Relaxed structures from a DFT study of Ge on Si's site at the Frank partial of vacancy type in Si (Fd-3m)

They can include metastable forms and reference structures, such as a clean host or a free molecule. Learned potentials proposed many of the starting structures, and made any amorphous part.

The defect in the dipole's cell (GeSi615, charge +2), relaxed in r2SCAN:
616
Lattice="21.269 -20.057 -2.2998 19.0102 20.057 1.6686 0 0 15.3992" pbc="T T T"
Si 31.865 -7.05 -0.554
Si 34.041 -6.047 -0.587
Si 34.052 -3.652 -0.611
Si 29.591 -3.136 -0.609
Si 36.286 -2.789 -0.62
Si 23.002 -13.384 -0.36
Si 23.032 -11.032 -0.365
Si 29.717 -10.591 -0.446
Si 25.26 -10.157 -0.394
Si 25.291 -7.798 -0.393
Si 20.738 -7.302 -0.357
Si 27.48 -6.79 -0.434
Si 20.727 -4.995 -0.352
Si 27.51 -4.412 -0.42
Si 22.927 -4.216 -0.362
Si 18.589 -1.138 -0.364
Si 18.446 -17.278 -0.338
Si 20.719 -16.524 -0.346
Si 20.747 -14.174 -0.34
Si 16.191 -13.326 -0.302
Si 16.202 -10.964 -0.294
Si 18.485 -10.345 -0.328
Si 18.497 -8.027 -0.335
Si 14.02 -6.889 -0.294
Si 14.032 -4.553 -0.331
Si 16.339 -4.176 -0.344
Si 22.744 -1.937 -0.295
Si 11.763 -9.722 -0.195
Si 11.727 -7.332 -0.163
Si 24.852 -1.112 -0.225
Si 7.359 -6.056 -0.084
Si 24.824 1.155 -0.128
Si 7.391 -3.638 -0.043
Si 9.66 -2.89 -0.047
Si 2.825 -0.381 0.042
Si 27.098 1.402 0.008
Si 7.314 0.443 0.127
Si 9.55 -0.35 0.241
Si 30.745 0.36 1.081
Si 32.981 -0.43 1.195
Si 30.738 -3.886 1.321
Si 32.919 -2.866 1.311
Si 13.171 -1.371 1.277
Si 39.709 -0.38 1.305
Si 37.459 0.395 1.282
Si 30.724 -6.318 1.371
Si 15.449 -1.141 1.438
Si 30.627 2.902 1.37
Si 32.895 3.652 1.366
Si 32.926 6.071 1.407
Si 26.373 -13.253 1.537
Si 26.401 -10.876 1.526
Si 28.579 -9.874 1.484
Si 28.617 -7.483 1.48
Si 24.122 -7.142 1.539
Si 26.306 -3.869 1.529
Si 15.426 1.126 1.534
Si 28.558 7.346 1.485
Si 28.522 9.736 1.517
Si 21.868 -17.286 1.576
Si 24.126 -16.488 1.569
Si 17.324 -14.127 1.615
Si 24.147 -14.125 1.562
Si 19.601 -13.426 1.59
Si 19.626 -11.087 1.592
Si 21.88 -10.319 1.565
Si 15.113 -10.102 1.639
Si 21.896 -7.988 1.564
Si 15.106 -7.757 1.626
Si 17.397 -7.248 1.593
Si 17.415 -4.949 1.581
Si 24.117 -4.816 1.554
Si 19.635 -4.23 1.576
Si 12.964 -3.662 1.592
Si 19.601 -1.924 1.57
Si 21.745 -1.149 1.63
Si 17.534 1.951 1.608
Si 26.265 6.904 1.615
Si 24.082 10.98 1.616
Si 24.094 13.342 1.625
Si 12.837 -10.653 1.712
Si 26.032 -1.59 1.71
Si 21.696 1.153 1.681
Si 17.357 4.231 1.68
Si 23.945 4.191 1.663
Si 12.775 4.422 1.739
Si 26.252 4.569 1.652
Si 19.558 5.009 1.67
Si 19.547 7.316 1.677
Si 14.993 7.811 1.714
Si 21.787 8.042 1.656
Si 15.026 10.17 1.716
Si 21.8 10.36 1.65
Si 17.253 11.046 1.687
Si 17.282 13.398 1.684
Si 19.537 14.189 1.663
Si 19.566 16.538 1.67
Si 21.839 17.292 1.662
Si 8.413 -7 1.824
Si 10.659 -6.375 1.787
Si 10.659 -3.954 1.836
Si 23.84 1.92 1.783
Si 12.805 6.802 1.755
Si 10.568 10.601 1.769
Si 3.978 -3.551 1.911
Si 6.248 -2.803 1.899
Si 3.999 2.802 1.944
Si 10.693 3.148 1.931
Si 6.234 3.664 1.934
Si 6.244 6.059 1.91
Si 8.421 7.06 1.877
Si 6.201 -0.39 2.027
Ge 27.686 0.134 2.018
Si 3.962 0.409 1.978
Si 10.565 0.683 2.221
Si 29.761 -0.683 2.959
Si 12.602 -0.12 3.145
Si 34.085 0.403 3.148
Si 34.052 -3.652 3.24
Si 29.598 -3.142 3.243
Si 36.286 -2.789 3.231
Si 36.324 -0.396 3.196
Si 31.864 -7.05 3.296
Si 34.041 -6.047 3.263
Si 34.037 2.817 3.274
Si 36.307 3.566 3.262
Si 29.627 3.966 3.336
Si 31.872 7.014 3.348
Si 29.717 -10.591 3.403
Si 27.481 -6.79 3.416
Si 27.511 -4.41 3.432
Si 16.445 -1.905 3.384
Si 29.626 6.388 3.385
Si 18.446 -17.278 3.512
Si 20.719 -16.524 3.504
Si 20.747 -14.174 3.51
Si 23.003 -13.384 3.49
Si 16.191 -13.326 3.548
Si 23.032 -11.032 3.485
Si 18.485 -10.345 3.522
Si 25.26 -10.157 3.456
Si 18.497 -8.027 3.515
Si 25.292 -7.798 3.456
Si 20.737 -7.302 3.494
Si 20.726 -4.995 3.498
Si 14.032 -4.553 3.519
Si 16.339 -4.176 3.505
Si 22.927 -4.216 3.489
Si 18.589 -1.138 3.486
Si 18.538 1.163 3.536
Si 14.219 1.583 3.454
Si 25.178 7.773 3.545
Si 25.172 10.118 3.533
Si 27.449 10.667 3.46
Si 16.202 -10.964 3.556
Si 14.02 -6.889 3.556
Si 22.743 -1.937 3.562
Si 24.851 -1.113 3.637
Si 20.682 1.939 3.596
Si 27.321 3.684 3.582
Si 13.976 3.872 3.64
Si 20.65 4.245 3.592
Si 16.164 4.825 3.614
Si 22.869 4.965 3.587
Si 16.161 7.152 3.632
Si 22.887 7.264 3.578
Si 18.387 8 3.606
Si 18.404 10.332 3.607
Si 13.884 10.888 3.646
Si 20.658 11.102 3.58
Si 13.912 13.265 3.636
Si 20.684 13.44 3.583
Si 16.138 14.138 3.612
Si 22.96 14.142 3.558
Si 16.159 16.501 3.605
Si 18.416 17.301 3.598
Si 11.763 -9.722 3.655
Si 11.727 -7.332 3.687
Si 24.828 1.155 3.733
Si 11.668 7.495 3.692
Si 11.706 9.886 3.688
Si 7.359 -6.056 3.765
Si 7.39 -3.638 3.807
Si 9.66 -2.89 3.803
Si 9.549 3.896 3.85
Si 9.562 6.328 3.801
Si 2.825 -0.381 3.892
Si 0.576 0.394 3.869
Si 27.099 1.402 3.922
Si 7.368 2.878 3.862
Si 7.314 0.443 3.976
Si 9.55 -0.35 4.091
Si 30.742 0.363 4.94
Si 13.171 -1.371 5.126
Si 32.977 -0.431 5.051
Si 37.46 0.395 5.132
Si 30.724 -6.32 5.223
Si 30.739 -3.889 5.175
Si 32.919 -2.867 5.162
Si 39.709 -0.38 5.155
Si 30.627 2.905 5.22
Si 32.896 3.652 5.216
Si 28.579 -9.875 5.334
Si 28.617 -7.484 5.33
Si 15.449 -1.141 5.288
Si 32.926 6.071 5.257
Si 28.557 7.346 5.335
Si 21.868 -17.287 5.426
Si 24.126 -16.488 5.419
Si 24.147 -14.125 5.411
Si 19.601 -13.425 5.44
Si 26.374 -13.253 5.387
Si 19.627 -11.087 5.442
Si 26.401 -10.876 5.376
Si 21.881 -10.318 5.415
Si 21.898 -7.986 5.414
Si 17.397 -7.249 5.443
Si 24.125 -7.138 5.389
Si 17.415 -4.949 5.431
Si 24.121 -4.811 5.404
Si 19.634 -4.231 5.426
Si 26.31 -3.858 5.38
Si 12.964 -3.662 5.441
Si 19.597 -1.925 5.421
Si 15.426 1.126 5.383
Si 28.522 9.736 5.367
Si 17.324 -14.127 5.464
Si 15.112 -10.102 5.488
Si 15.106 -7.757 5.476
Si 21.74 -1.149 5.482
Si 21.688 1.153 5.532
Si 17.534 1.952 5.457
Si 17.357 4.231 5.53
Si 23.945 4.191 5.513
Si 26.251 4.574 5.504
Si 19.558 5.009 5.52
Si 26.264 6.907 5.467
Si 19.547 7.316 5.527
Si 21.787 8.042 5.506
Si 21.8 10.361 5.5
Si 17.253 11.046 5.536
Si 24.082 10.98 5.466
Si 24.094 13.342 5.475
Si 17.282 13.398 5.533
Si 19.537 14.189 5.513
Si 19.566 16.538 5.52
Si 21.839 17.292 5.511
Si 12.836 -10.653 5.562
Si 10.659 -6.375 5.637
Si 26.066 -1.57 5.561
Si 23.831 1.92 5.635
Si 12.774 4.422 5.589
Si 12.805 6.802 5.605
Si 14.993 7.811 5.564
Si 15.026 10.17 5.566
Si 10.568 10.601 5.619
Si 8.413 -7 5.674
Si 10.659 -3.954 5.686
Si 6.248 -2.803 5.749
Si 8.421 7.06 5.726
Si 3.978 -3.551 5.761
Si 3.962 0.409 5.828
Si 3.999 2.802 5.793
Si 10.693 3.148 5.781
Si 6.234 3.664 5.784
Si 6.244 6.059 5.76
Si 6.201 -0.39 5.877
Si 27.682 0.133 5.881
Si 10.565 0.683 6.07
Si 29.72 -0.672 6.804
Si 36.325 -0.396 7.047
Si 12.602 -0.12 6.995
Si 34.087 0.403 6.999
Si 31.865 -7.051 7.147
Si 34.041 -6.047 7.114
Si 34.052 -3.652 7.09
Si 29.593 -3.138 7.091
Si 36.286 -2.789 7.081
Si 34.037 2.817 7.124
Si 36.308 3.566 7.112
Si 16.443 -1.905 7.234
Si 29.626 3.968 7.186
Si 29.626 6.389 7.235
Si 31.872 7.014 7.198
Si 23.003 -13.384 7.339
Si 23.032 -11.032 7.335
Si 29.717 -10.591 7.254
Si 25.26 -10.157 7.306
Si 25.291 -7.798 7.306
Si 20.738 -7.301 7.343
Si 27.481 -6.79 7.266
Si 20.727 -4.995 7.348
Si 27.51 -4.411 7.281
Si 22.928 -4.216 7.338
Si 18.587 -1.138 7.337
Si 14.218 1.583 7.304
Si 27.448 10.667 7.31
Si 18.446 -17.278 7.362
Si 20.719 -16.524 7.354
Si 20.747 -14.174 7.36
Si 16.191 -13.326 7.397
Si 16.202 -10.964 7.406
Si 18.485 -10.345 7.372
Si 18.498 -8.026 7.364
Si 14.019 -6.889 7.406
Si 14.032 -4.554 7.368
Si 16.338 -4.177 7.355
Si 22.749 -1.937 7.408
Si 18.535 1.163 7.387
Si 20.678 1.94 7.448
Si 27.32 3.677 7.428
Si 20.649 4.246 7.442
Si 22.869 4.965 7.437
Si 22.887 7.264 7.428
Si 25.178 7.775 7.396
Si 25.172 10.119 7.384
Si 20.658 11.102 7.43
Si 20.683 13.44 7.433
Si 22.96 14.142 7.408
Si 18.417 17.301 7.448
Si 11.763 -9.722 7.504
Si 11.727 -7.332 7.537
Si 24.858 -1.111 7.481
Si 13.975 3.872 7.49
Si 16.163 4.825 7.464
Si 16.161 7.152 7.482
Si 11.668 7.495 7.542
Si 18.386 8 7.456
Si 11.706 9.886 7.538
Si 18.404 10.332 7.457
Si 13.884 10.888 7.496
Si 13.912 13.265 7.486
Si 16.138 14.138 7.462
Si 16.159 16.501 7.455
Si 7.359 -6.056 7.615
Si 24.831 1.156 7.577
Si 7.391 -3.638 7.657
Si 9.66 -2.89 7.653
Si 2.826 -0.381 7.742
Si 0.576 0.394 7.719
Si 27.11 1.387 7.746
Si 7.368 2.878 7.712
Si 9.549 3.896 7.699
Si 9.562 6.328 7.651
Si 7.314 0.443 7.826
Si 9.55 -0.35 7.941
Si 30.734 0.362 8.782
Si 32.971 -0.43 8.897
Si 30.736 -3.885 9.023
Si 32.917 -2.866 9.011
Si 13.169 -1.371 8.976
Si 39.71 -0.38 9.005
Si 37.461 0.395 8.983
Si 30.723 -6.317 9.072
Si 15.447 -1.141 9.138
Si 30.625 2.904 9.069
Si 32.895 3.652 9.065
Si 32.926 6.071 9.106
Si 26.374 -13.253 9.237
Si 26.401 -10.876 9.225
Si 28.579 -9.875 9.184
Si 28.617 -7.484 9.18
Si 24.125 -7.138 9.238
Si 26.31 -3.858 9.229
Si 15.424 1.126 9.233
Si 28.557 7.347 9.184
Si 28.522 9.737 9.217
Si 21.868 -17.286 9.276
Si 24.126 -16.488 9.268
Si 17.324 -14.127 9.314
Si 24.147 -14.125 9.261
Si 19.601 -13.425 9.29
Si 19.627 -11.087 9.291
Si 21.881 -10.318 9.265
Si 15.112 -10.102 9.338
Si 21.898 -7.986 9.264
Si 15.106 -7.757 9.326
Si 17.397 -7.248 9.292
Si 17.415 -4.949 9.281
Si 24.121 -4.811 9.254
Si 19.635 -4.231 9.275
Si 12.964 -3.662 9.291
Si 19.601 -1.924 9.269
Si 21.745 -1.149 9.329
Si 17.531 1.952 9.307
Si 26.265 6.904 9.314
Si 21.8 10.361 9.35
Si 24.082 10.981 9.316
Si 24.094 13.342 9.325
Si 12.837 -10.652 9.411
Si 26.065 -1.57 9.409
Si 21.692 1.153 9.38
Si 17.357 4.231 9.379
Si 23.945 4.191 9.362
Si 12.775 4.422 9.439
Si 26.252 4.57 9.35
Si 19.557 5.01 9.37
Si 19.547 7.316 9.376
Si 14.993 7.811 9.414
Si 21.786 8.042 9.356
Si 15.026 10.17 9.416
Si 17.253 11.046 9.386
Si 17.283 13.398 9.383
Si 19.538 14.189 9.363
Si 19.566 16.538 9.37
Si 21.839 17.292 9.361
Si 8.413 -7 9.524
Si 10.659 -6.375 9.486
Si 10.659 -3.954 9.536
Si 23.836 1.92 9.481
Si 12.805 6.802 9.455
Si 10.568 10.6 9.469
Si 3.978 -3.551 9.611
Si 6.248 -2.803 9.599
Si 4 2.802 9.643
Si 10.693 3.148 9.631
Si 6.234 3.664 9.634
Si 6.244 6.059 9.61
Si 8.421 7.06 9.576
Si 6.201 -0.39 9.726
Si 27.682 0.133 9.723
Si 3.962 0.409 9.678
Si 10.565 0.684 9.92
Si 29.719 -0.671 10.651
Si 12.602 -0.12 10.846
Si 34.084 0.403 10.847
Si 34.051 -3.652 10.94
Si 29.592 -3.137 10.941
Si 36.285 -2.789 10.93
Si 36.323 -0.396 10.895
Si 31.864 -7.049 10.996
Si 34.041 -6.047 10.963
Si 34.037 2.817 10.973
Si 36.307 3.566 10.962
Si 29.626 3.968 11.035
Si 31.872 7.015 11.048
Si 29.717 -10.591 11.103
Si 27.48 -6.79 11.116
Si 27.51 -4.411 11.131
Si 16.444 -1.905 11.083
Si 29.626 6.389 11.084
Si 18.446 -17.278 11.211
Si 20.719 -16.524 11.204
Si 20.747 -14.174 11.21
Si 23.003 -13.384 11.189
Si 16.191 -13.326 11.247
Si 23.032 -11.032 11.185
Si 18.485 -10.345 11.221
Si 25.26 -10.157 11.155
Si 18.498 -8.026 11.214
Si 25.291 -7.798 11.156
Si 20.738 -7.301 11.193
Si 20.727 -4.995 11.197
Si 14.032 -4.553 11.218
Si 16.339 -4.176 11.205
Si 22.927 -4.216 11.188
Si 18.588 -1.138 11.185
Si 18.536 1.163 11.235
Si 14.218 1.583 11.155
Si 25.178 7.775 11.243
Si 25.172 10.119 11.232
Si 27.448 10.667 11.16
Si 16.202 -10.964 11.255
Si 14.019 -6.889 11.255
Si 22.749 -1.937 11.257
Si 24.857 -1.111 11.33
Si 20.679 1.939 11.295
Si 27.32 3.677 11.276
Si 13.975 3.872 11.34
Si 20.649 4.246 11.291
Si 16.163 4.825 11.314
Si 22.869 4.965 11.286
Si 16.161 7.152 11.332
Si 22.887 7.264 11.277
Si 18.387 8 11.306
Si 18.404 10.332 11.307
Si 13.884 10.888 11.346
Si 20.658 11.102 11.28
Si 13.912 13.265 11.336
Si 20.684 13.44 11.283
Si 16.138 14.138 11.312
Si 22.96 14.142 11.258
Si 16.159 16.501 11.305
Si 18.417 17.301 11.298
Si 11.763 -9.722 11.354
Si 11.727 -7.332 11.386
Si 24.831 1.155 11.425
Si 11.668 7.495 11.392
Si 11.706 9.885 11.389
Si 7.359 -6.056 11.465
Si 7.391 -3.638 11.507
Si 9.66 -2.89 11.503
Si 9.549 3.896 11.55
Si 9.562 6.328 11.501
Si 2.826 -0.381 11.592
Si 0.577 0.394 11.569
Si 27.11 1.387 11.587
Si 7.368 2.878 11.562
Si 7.314 0.443 11.676
Si 9.551 -0.35 11.791
Si 30.734 0.362 12.632
Si 32.972 -0.43 12.747
Si 13.171 -1.372 12.826
Si 37.461 0.395 12.83
Si 30.723 -6.317 12.922
Si 30.735 -3.885 12.873
Si 32.916 -2.866 12.861
Si 39.71 -0.38 12.854
Si 30.625 2.904 12.918
Si 32.894 3.652 12.915
Si 28.579 -9.875 13.033
Si 28.617 -7.484 13.029
Si 15.45 -1.141 12.988
Si 32.926 6.071 12.956
Si 28.558 7.346 13.034
Si 21.868 -17.287 13.126
Si 24.126 -16.488 13.118
Si 24.147 -14.125 13.111
Si 19.601 -13.425 13.139
Si 26.373 -13.253 13.086
Si 19.627 -11.087 13.141
Si 26.401 -10.876 13.075
Si 21.881 -10.318 13.114
Si 21.898 -7.986 13.113
Si 17.397 -7.248 13.142
Si 24.124 -7.138 13.088
Si 17.415 -4.949 13.131
Si 24.121 -4.811 13.103
Si 19.634 -4.231 13.125
Si 26.309 -3.858 13.079
Si 12.964 -3.662 13.141
Si 19.598 -1.925 13.118
Si 15.426 1.126 13.083
Si 28.522 9.736 13.067
Si 17.324 -14.127 13.164
Si 15.113 -10.102 13.188
Si 15.106 -7.757 13.175
Si 21.741 -1.149 13.177
Si 21.689 1.153 13.227
Si 17.534 1.951 13.157
Si 17.357 4.231 13.229
Si 23.945 4.191 13.212
Si 26.251 4.574 13.196
Si 19.558 5.009 13.22
Si 26.264 6.907 13.162
Si 19.547 7.316 13.226
Si 21.787 8.042 13.206
Si 21.8 10.36 13.2
Si 17.253 11.046 13.236
Si 24.082 10.98 13.165
Si 24.094 13.342 13.175
Si 17.283 13.397 13.233
Si 19.538 14.188 13.213
Si 19.566 16.538 13.22
Si 21.839 17.292 13.211
Si 12.837 -10.652 13.261
Si 10.659 -6.375 13.336
Si 26.066 -1.57 13.258
Si 23.832 1.92 13.327
Si 12.775 4.422 13.289
Si 12.805 6.801 13.305
Si 14.993 7.811 13.264
Si 15.026 10.17 13.266
Si 10.568 10.601 13.319
Si 8.413 -7 13.374
Si 10.659 -3.954 13.386
Si 6.248 -2.803 13.449
Si 8.421 7.06 13.426
Si 3.978 -3.551 13.461
Si 3.962 0.409 13.528
Si 4 2.802 13.493
Si 10.693 3.148 13.481
Si 6.234 3.664 13.483
Si 6.244 6.059 13.459
Si 6.201 -0.39 13.576
Si 27.685 0.133 13.563
Si 10.565 0.683 13.77
Si 29.72 -0.67 14.502
Si 36.326 -0.396 14.743
Si 12.603 -0.12 14.695
Si 34.088 0.403 14.694
Si 34.037 2.818 14.823
Si 36.307 3.566 14.811
Si 16.445 -1.904 14.933
Si 29.627 3.967 14.886
Si 29.627 6.389 14.935
Si 31.873 7.015 14.897
Si 14.219 1.583 15.004
Si 27.449 10.667 15.01
Si 18.539 1.163 15.086
Si 20.683 1.939 15.147
Si 27.32 3.688 15.123
Si 20.65 4.245 15.141
Si 22.869 4.964 15.136
Si 22.888 7.263 15.127
Si 25.179 7.773 15.094
Si 25.172 10.118 15.083
Si 20.658 11.102 15.13
Si 20.684 13.44 15.133
Si 22.961 14.142 15.108
Si 18.417 17.301 15.147
Si 13.976 3.871 15.19
Si 16.164 4.824 15.164
Si 16.161 7.152 15.182
Si 11.668 7.495 15.241
Si 18.387 8 15.156
Si 11.706 9.886 15.238
Si 18.404 10.332 15.156
Si 13.884 10.888 15.196
Si 13.912 13.265 15.186
Si 16.138 14.138 15.161
Si 16.16 16.501 15.155
Si 0.576 0.394 15.419
Si 7.368 2.878 15.412
Si 9.549 3.896 15.399
Si 9.562 6.328 15.35
